Calculated properties

| compound | space group | theory | volume [Å³/atom] |
|---|---|---|---|
| Pd2 Sb1 Ti1 | P4/mmm, No. 123 | DFT (r2SCAN) | 16.6 |
| Pd1 Ru5 Y6 | Immm, No. 71 | DFT (r2SCAN) | 19.8 |
| Br6 Cs1 Li1 Pu1 | P3̄1c, No. 163 | r2SCAN+U | 40.2 |
| Al1 Cu2 Zn3 | Fddd, No. 70 | DFT (r2SCAN) | 13.1 |
| HfTaNb6 | Amm2 | DFT (r2SCAN) | 18.5 |
| Ti2NbCo | P4/mmm | DFT (r2SCAN) | 15.5 |
| In2 La5 Pt1 | Pbam, No. 55 | DFT (r2SCAN) | 32.6 |
| As4 Co6 Y1 | P6̄m2, No. 187 | DFT (r2SCAN) | 13.3 |